Calculations on a surface W atom (bonded to 10 W, and to O of the adsorbate; 0.3 Å above the adsorbate-free surface's top heavy atom) beside the adsorbed product of the step MoOCl4 → MoOCl3* + Cl* on bare W(110) slab (0.88 nm⁻² coverage) with r2SCAN on r2SCAN+rVV10 geometries (remark: not fully relaxed in its magnetic state; the product may have lower forms) yield a ground-state Bader charge of W of 0.62 e and a QTAIM charge of W in the presence of the core hole, including the hole's charge of 0.05 e.